Simulation summary

* Sr<sub>2</sub>CaGa<sub>2</sub>Ge<sub>2</sub> (Immm), neutral calcium vacancy (V<sub>Ca</sub>), pure-element reservoirs, 35-atom supercell: DFT-r2SCAN formation enthalpy 2.77 eV
* SrZn<sub>3</sub>Ga<sub>2</sub> (P6/mmm), neutral gallium vacancy (V<sub>Ga</sub>), pure-element reservoirs, 36-atom supercell: DFT-PBEsol (remark: doubtful) formation enthalpy 0.42 eV
* Ta<sub>5</sub>NbMo<sub>6</sub> (Immm), neutral niobium-on-tantalum antisite defect (Nb<sub>Ta</sub>) (site 1 of 3), pure-element reservoirs, 24-atom supercell: DFT-PBEsol formation enthalpy 0.13 eV
* Ga<sub>3</sub>Al<sub>3</sub>N<sub>5</sub>P (Pm), neutral nitrogen vacancy (V<sub>N</sub>) (site 1 of 5), pure-element reservoirs, 24-atom supercell: PET-OMat-S (machine-learned potential) formation enthalpy 3.76 eV